r2SCAN+rVV10 run on α-cristobalite SiO2(101) with a single-silanol density of 4.9 nm⁻², band of the Hf-O stretch of OH bonded to Hf (one mode per cell) at the reacting site after the step O-Hf(C5H5)(NMe2)(OH)* + H2O → O-Hf(C5H5)(OH)2* + HNMe2 (earlier: HfCp(NMe2)3 binds at O-H and loses NMe2 as HNMe2, then H2O replaces the grafted group's NMe2 with OH, releasing HNMe2), A_cell = 1.6 nm² (remark: not checked against measurements; the product may have lower forms; less sure, as it couples to atoms that were held) finished: IR intensity per cell from the dynamic dipole normal to the surface = 0.1 km/mol